[rev-vdW-DF2 on r²SCAN+rVV10 geometries] single Nb atom on free-standing graphene with a C monovacancy (remark: not checked against measurements; leaving the opening costs more): energy barrier for passing through the monolayer from the landing site = 4.07 eV
[RPBE on r²SCAN+rVV10 geometries] single Sn atom on free-standing graphene with a six-atom vacancy (one ring removed) whose 6 edge atoms are each terminated by one F (remark: not checked against measurements; a trap on the path costs more to leave; the highest hop lies on one face, not in the crossing): energy barrier for passing through the monolayer from the landing site = 0.64 eV
[r²SCAN+rVV10] single Mo atom on free-standing graphene with a C monovacancy (remark: not checked against measurements; leaving the opening costs more): energy barrier for passing through the monolayer from the landing site = 4.39 eV
[r²SCAN+rVV10] one Al atom on free-standing graphene with a four-atom hole (one C and its three neighbours) whose 6 rim atoms each carry one H (remark: not checked against measurements): energy barrier for passing through the monolayer from the landing site = 1.22 eV